{"formula": "LaY2Ni", "sg": "Cmcm", "xc": "r2SCAN meta-GGA", "resistivity–mean free path product along the worst axis [×10⁻¹⁶ Ω m²]": 26.0, "spin polarization of the current [%]": 8}
{"formula": "Y2Pt3Al4Ge", "sg": "P-4m2, No. 115", "xc": "r2SCAN meta-GGA", "resistivity–mean free path product along the worst axis [×10⁻¹⁶ Ω m²]": 37.2}
{"formula": "Y3ZrNi8", "sg": "R3m", "xc": "r2SCAN meta-GGA", "resistivity–mean free path product along the worst axis [×10⁻¹⁶ Ω m²]": 23.9}
{"formula": "La8RhIn3", "sg": "P63mc, No. 186", "xc": "r2SCAN meta-GGA", "resistivity–mean free path product along the worst axis [×10⁻¹⁶ Ω m²]": 103}
{"formula": "In5Ga2Sn4", "sg": "C2/m, No. 12", "xc": "r2SCAN meta-GGA", "resistivity–mean free path product along the worst axis [×10⁻¹⁶ Ω m²]": 13.6}
{"formula": "PtGa2Al", "sg": "Cmcm, No. 63", "xc": "r2SCAN meta-GGA", "resistivity–mean free path product along the worst axis [×10⁻¹⁶ Ω m²]": 18.0}
{"formula": "Ca2Co2Si2C", "sg": "C2/m", "xc": "r2SCAN meta-GGA", "resistivity–mean free path product along the worst axis [×10⁻¹⁶ Ω m²]": 61.3}
{"formula": "Y2MgSnC", "sg": "P4/mmm, No. 123", "xc": "r2SCAN meta-GGA", "resistivity–mean free path product along the worst axis [×10⁻¹⁶ Ω m²]": 86.7}
{"formula": "La3Mg2Pd3", "sg": "P63/mcm, No. 193", "xc": "r2SCAN meta-GGA", "resistivity–mean free path product along the worst axis [×10⁻¹⁶ Ω m²]": 25.7}
{"formula": "Eu3GdAl8", "sg": "R3m", "xc": "r2SCAN meta-GGA", "resistivity–mean free path product along the worst axis [×10⁻¹⁶ Ω m²]": 48.3}
{"formula": "Nb5Mn4P4", "sg": "I4/m, No. 87", "xc": "r2SCAN meta-GGA", "resistivity–mean free path product along the worst axis [×10⁻¹⁶ Ω m²]": 28.1}
{"formula": "Rh3PdB2", "sg": "C2/m, No. 12", "xc": "r2SCAN meta-GGA", "resistivity–mean free path product along the worst axis [×10⁻¹⁶ Ω m²]": 13.8}
{"formula": "ScIr5Ga4", "sg": "P4/mmm, No. 123", "xc": "r2SCAN meta-GGA", "resistivity–mean free path product along the worst axis [×10⁻¹⁶ Ω m²]": 19.5}
{"formula": "LaZn3", "sg": "Pmmn", "xc": "r2SCAN meta-GGA", "resistivity–mean free path product along the worst axis [×10⁻¹⁶ Ω m²]": 43.3}
{"formula": "Pd7SbAs2", "sg": "I4/mmm, No. 139", "xc": "r2SCAN meta-GGA", "resistivity–mean free path product along the worst axis [×10⁻¹⁶ Ω m²]": 50.8}
{"formula": "CaLa3Rh2Si6", "sg": "P6/mmm, No. 191", "xc": "r2SCAN meta-GGA", "resistivity–mean free path product along the worst axis [×10⁻¹⁶ Ω m²]": 33.3}